Simulation summary

Crystal  Symmetry  System  Method  Remark  Result
Ca2Mg3Zn  P63/mmc  (10-10) facet, 10.6-Å-thick slab  DFT (LDA)  -  electronic density of states near the Fermi level (within about 0.2 eV) 0.789 states/eV per atom
Ni2Pt  I41/amd  (001) facet, 11.0-Å-thick slab  DFT-r2SCAN  -  electronic density of states near the Fermi level (within about 0.2 eV) 1.060 states/eV per atom; spin polarization around the Fermi energy -78.11 %; largest local magnetic moment (spin contribution) 0.958 Bohr magnetons
YSc2Te4  C2/m  (001) surface, 19.2 Å film  r2SCAN+SOC  -  electronic density of states near the Fermi level (within about 0.2 eV) 0.519 states/eV per atom
AsBaSbZn2  P4/nmm  (100) facet, 4.8-Å-thick slab  DFT (LDA)  -  electronic density of states near the Fermi level (within about 0.2 eV) 0.319 states/eV per atom
AuC2Nb4Si  P-6m2  (11-20) facet, 7.9-Å-thick slab  DFT-PBEsol  -  electronic density of states near the Fermi level (within about 0.2 eV) 0.693 states/eV per atom
Al4NiSi2Y2  I4/mmm  (001) facet, 9.5-Å-thick slab  vdW-DF2  -  electronic density of states near the Fermi level (within about 0.2 eV) 0.745 states/eV per atom
AuGaHf4N2  P-6m2  (11-20) facet, 8.0-Å-thick slab  r2SCAN+SOC  doubtful: the k-mesh, or the interpolation on it, may be too coarse  electronic density of states near the Fermi level (within about 0.2 eV) 0.545 states/eV per atom
MnCuGa  P-6m2  (11-20) surface, 6.1 Å film  DFT-HSE06  -  electronic density of states near the Fermi level (within about 0.2 eV) 0.242 states/eV per atom; spin polarization around the Fermi energy 7.76 %; largest local magnetic moment (spin contribution) 4.198 Bohr magnetons